Crystal	Case	Functional	Remark	Result
Cl adsorbed on clean Al(111), coverage 7.3 nm⁻²	0.83 nm² supercell	r²SCAN+rVV10	a rebuilt layer, which a real surface needn't reach; from a provisional projection	pre-modification mean ICOHP of the Al-Al back bonds that survive, at surface Al that becomes bonded to 1 added Cl -1.94 eV; mean ICOHP of the intact Al–Al back bonds after modification, for surface Al bonded to 1 added Cl -1.96 eV
AlN(10-10), with one OH on each top Al and one H on each top N, after adsorbing 8.6 HF per nm²	0.93 nm² supercell	r²SCAN+rVV10	a rebuilt layer, which a real surface needn't reach; from a provisional projection; the starting surface has a lower form	mean ICOHP of the intact N–Al back bonds before modification, for surface N bonded to 1 H of the added atoms -5.67 eV; post-modification mean ICOHP of surviving back bonds to Al at surface N bonded to 1 added H -5.42 eV
a rearranged form of amorphous Al2O3 with OH, after adsorbing 3.6 HCl per nm²	1.11 nm² cell	r²SCAN+rVV10	a rebuilt layer, which a real surface needn't reach; from a provisional projection; one patch of a glass that a learned potential made	mean ICOHP of the intact O–Al back bonds before modification, for surface O bonded to 1 H of the added atoms -5.30 eV; post-modification mean ICOHP of surviving back bonds to Al at surface O bonded to 1 added H -5.18 eV
initially clean NiAl(110) after adsorption of 26.0 O atoms per nm²	0.92 nm² supercell	r²SCAN+rVV10	a rebuilt layer, which a real surface needn't reach; from a provisional projection	mean ICOHP of the intact Ni–Al back bonds before modification, for surface Ni bonded to 1 O of the added atoms -1.29 eV; post-modification mean ICOHP of surviving back bonds to Al at surface Ni bonded to 1 added O -1.44 eV
initially clean RuAl(110) after adsorption of 4.0 Br atoms per nm²	1.00 nm² supercell	r²SCAN+rVV10	from a provisional projection; r2SCAN+rVV10's magnetism here may be an artefact	mean ICOHP of the intact Ru–Al back bonds before modification, for surface Ru bonded to 1 Br of the added atoms -1.94 eV; post-modification mean ICOHP of surviving back bonds to Al at surface Ru bonded to 1 added Br -1.84 eV